| crystal | space group | method | mean Bader charge (Mg) [e] | mean Bader charge (Hf) [e] | mean Bader charge (Rh) [e] | mean Bader charge (Ga) [e] |
|---|---|---|---|---|---|---|
| Ga₂Rh₂HfMg | No. 164 | r2SCAN | 1.60 | 1.62 | -1.46 | -0.15 |